PBEsol ΔSCF on r2SCAN+rVV10 geometries predicts that a surface O atom (bonded to 2 H and Hf; donating an H bond to O; 0.1 Å above the adsorbate-free surface's top heavy atom) beside reacted hexafluoroacetylacetone (enol) (split into C5HF6O2 (on Hf) and H (on O)) on hydroxylated monoclinic HfO2(-111), with 2.3 terminal OH and 2.3 bridging OH per nm² (coverage 0.76 per nm²) (remark: its lab check passed, but had no case like this; other products may be lower) has an O 1s BE (vs. E_vac of the adsorbate-free surface, one-point calibration to experiment) of 538.61 eV and an O 1s relative binding energy (substrate line set to zero) of 3.26 eV.
HSE06 ΔSCF on r2SCAN+rVV10 geometries predicts that a surface O atom (bonded to Si, and to Zr of the adsorbate; accepting 2 H bonds from O; 0.4 Å below the adsorbate-free surface's top heavy atom; one of 2 alike) beside reacted Zr(NMe2)4 (turned into C8H26N4Zr (with H2 from the slab, on O)) on OH-terminated amorphous SiO2 (4.1 OH nm⁻²) (coverage 0.69 per nm²) (remark: its lab check passed, but had no case like this; one small patch, and a learned potential made the glass; the surface is metastable, as it has a lower form; other products may be lower) has an O 1s BE (vs. E_vac of the adsorbate-free surface, one-point calibration to experiment) of 536.00 eV and an O 1s relative binding energy (substrate line set to zero) of -2.17 eV.